First-principles data

Crystal & Case & Theory & Remark & xx component of the bulk stress tensor at equal strain (x along the 5.16 Å in-plane cell vector, positive for tension) [GPa] & in-plane stress perpendicular to the 5.16 Å cell edge in the bulk crystal at the same strain (tensile positive) [GPa] & Absolute off-diagonal in-plane stress σ$_{xy}$ of the equally strained bulk crystal (x ∥ 5.16 Å lattice vector) [GPa] \\
\hline
T-phase (P42/nmc) ZrO$_2$ (110) film with 6 layers of metal ions and vacuum on both sides & indexing cell 3.6 × 3.6 × 5.2 Å, biaxial strain: +1.5%, adsorbates: none, symmetry: constrained & r2SCAN+rVV10 & not checked against measurements & 6.89 & 4.70 & 0.00 \\